Task: estimate the PBEsol result for BaSrAgBi (F$\bar{4}$3m).
Answer: volume 33.2 Å³/atom

Q: What does LDA give for TaPd$_2$ (Immm) (+1.2% biaxial strain in the (001) plane) (remark: doubtful: the average over energy may be far from the value at the Fermi level itself, and can even change the other way)?
A: The density of states within about 0.2 eV of the Fermi level is 0.583 states/eV per atom.

Q: What does r²SCAN give for FrRuCl$_4$F$_2$ (P$\bar{1}$) (remark: not the ground state)?
A: The volume is 26.2 Å³/atom.

Task: estimate the LDA result for Sc$_3$CuAl$_3$Ge$_2$ (P$\bar{6}$2m).
Answer: volume 16.3 Å³/atom

Task: estimate the LDA result for Rb2HOCl (P21/m).
Answer: mean electronic relative permittivity 2.492 and long-wavelength refractive index (mean over directions) 1.579

Q: What does HISS give for TiMnTe$_4$ (P$\bar{3}$m1) (at 0.5 GPa)?
A: The net magnetic moment is 0.52 μB/atom.

Task: estimate the PET-OMat-S+D3(BJ) (machine-learned potential) result for MgAl2Te4 (R-3m).
Answer: bulk modulus 27 GPa

Q: What does HSE06 give for Ta$_2$ZnAl (Amm2) (+3% biaxial strain in the (001) plane)?
A: The volume is 16.9 Å³/atom.